## B1 magnesium oxide, zinc replacing magnesium, charge +1, spin 1/2, about D2h symmetry, nucleus: O with 5 Mg at 2.09 to 2.11 Å and 1 Zn at 2.13 Å, 2.94 Å from the atom with the most spin, mean of 2 alike
r²SCAN on HSE06 geometries results
remark: in a test radical the isotropic part was over 25% off the all-electron value
isotropic ¹⁷O hyperfine coupling a: 0.84 MHz
axial ¹⁷O hyperfine coupling b (A∥ = a + 2b): -3.69 MHz

## HZO (#7), zinc replacing hafnium, μ_tot(q = 0) = 0 μB, μ_tot(q = -1) = 1 μB
DD-r²SCAN results
remark: a lower electronic state was found; one charge is never the lowest (negative U); one vibration describes it poorly; the carrier changes its orbital on the way; such barriers missed their lab check, and real ones can be far lower
Marcus capture barrier (electron capture at charge 0): 0.05 eV

## bare Ru(0001), band of the symmetric C-H stretch of CH3 bonded to In (2 modes per cell) at the reacting site after the step InMe3 → InMe2* + Me*, 1.0 nm² cell
rev-vdW-DF2 results
remark: the product may have lower forms
mean length of the stretching bonds: 1.100 Å

## interstitial Co in amorphous TiSi2O6, E_F − E_VBM = E_g/2
DD-PBE0 on r²SCAN geometries results
remark: not checked against measurements; a learned potential made the glass
most stable charge state: 2 e

## Cp2Mg on the clean Cu(100) surface, coverage 0.99 per nm², reacted: split into MgC5H5 (on Cu) and C5H5 (on Cu), 5 Mg-C bonds opened
r²SCAN+rVV10 results
remark: this method missed its lab check; other products may be lower
reactive adsorption energy from the gas (negative if exothermic): -2.19 eV

## amorphous Ga-Zn oxide (Ga:Zn = 1:2), Ga atom (bonded to 4 O at 1.83 to 1.86 Å) (the highest in coupling of 3 such), defect-free, quenched sample 4
r²SCAN with semicore states results
remark: such values missed their lab check; a learned potential made the glass
quadrupole coupling C_Q of ⁷¹Ga: 20.0 MHz

## cubic Sc2O3 (Ia-3), interstitial H next to interstitial H, charge 0, C1 symmetry, local vibrational mode: the 3rd highest of 4, mainly a rattling of the whole H2 molecule
r2SCAN results
remark: the structure may be metastable in r2SCAN
share of the mode's kinetic energy (on one of the defect's two H): 0.54
share of the mode's kinetic energy (on the other of the defect's two H): 0.40
angle of the motion from a ⟨110⟩ direction (for one of the defect's two H): 24 degrees

## wurtzite gallium nitride, gallium self-interstitial paired with boron replacing gallium, charge 0, spin 1/2, about Cs symmetry, nucleus: Ga with 4 N at 1.97 to 2.01 Å, 2.5 Å from the atom with the most spin
PBEsol on HSE06 geometries results
quadrupole coupling eQVzz/h of ⁶⁹Ga: 10.5 MHz
net spin on the atom (in its Voronoi cell): 0.016 electrons